Calculated properties

Within DFT (r2SCAN), μ-Ta$_{7}$Fe$_{6}$ is found to have an average volume per atom of 14.8 Å^3/atom. Hf$_{2}$Sn [Pnma, no. 62] was studied in r2SCAN+rVV10, where its average volume per atom equals 21.3 Å^3/atom. Within r2SCAN+rVV10, Sn$_{5}$Te$_{6}$ [C2/m, no. 12] is found to have an average volume per atom of 32.1 Å^3/atom. anti-Ruddlesden–Popper Ca$_{4}$As$_{2}$O was studied in r2SCANh, where its average volume per atom equals 22.6 Å^3/atom.